Within r2SCAN ΔSCF on r2SCAN+rVV10 geometries, an I atom (bonded to Hf, and to 2 Co of the surface; one of 3 alike) of intact adsorbed HfI4 on clean Co(0001) surface (θ = 1.19 nm⁻²) (remark: not checked against measurements) is found to have an I 3d5/2 BE shift (after adding the work function of the surface without adsorbates, reference: I attached to Hf in HfI₄ vapor) of -1.30 eV, an I 3d5/2 BE shift, initial-state part (adsorbate-free surface WF added, reference: I bonded to Hf in gas-phase HfI₄) of 1.07 eV and an electronic relaxation part of the work-function-corrected iodine 3d5/2 XPS shift vs. I attached to Hf in HfI₄ vapour (Φ of the adsorbate-free surface added) of -2.37 eV.
An I atom (in H2ISi; bonded to Si) of reacted SiH2I2 (split into H2ISi (on As) and I (on Ga)) on bare GaAs(110) surface (θ = 0.74 nm⁻²) was studied in r2SCAN ΔSCF on r2SCAN+rVV10 geometries (remark: not checked against measurements; other products may be lower), where its ΔBE(I 3d5/2) vs. I bonded to Si in SiH₂I₂(g) equals -1.17 eV, its initial-state component of the I 3d5/2 binding energy shift with respect to I bound to Si in gaseous SiH₂I₂ equals 0.81 eV and its electronic relaxation part of the iodine 3d5/2 XPS shift, referenced to I attached to Si in SiH₂I₂ vapour equals -1.98 eV.
Within r2SCAN ΔSCF on r2SCAN+rVV10 geometries, an I atom (bonded to Si and Co of the surface; one of 2 alike) of reacted SiI4 (split into I2Si (on Co and Si) and 2 × I (on Co and Si)) on bare CoSi2(111), ending in a Si-Co-Si trilayer (coverage 0.91 per nm²) (remark: not checked against measurements; other products may be lower) is found to have an I 3d5/2 BE shift (after adding the work function of the surface without adsorbates, reference: I attached to Si in SiI₄ vapor) of -1.71 eV, an I 3d5/2 BE shift, initial-state part (adsorbate-free surface WF added, reference: I bonded to Si in gas-phase SiI₄) of 0.84 eV and an electronic relaxation part of the work-function-corrected iodine 3d5/2 XPS shift vs. I attached to Si in SiI₄ vapour (Φ of the adsorbate-free surface added) of -2.55 eV.